Simulation summary

| Formula | Symmetry | Case | Theory | Result |
|---|---|---|---|---|
| TaNbCo$_{4}$ | P$\bar{6}$m2 | +1.6% equibiaxial strain in (0001) | PET-OMat-S (machine-learned potential) | V/N 12.9 Å³ per atom |
| Ge2S3Se | - | sheet | GLLB-SC | direction-averaged hole mass m$_{h}$ (harmonic mean) 0.370 m_e |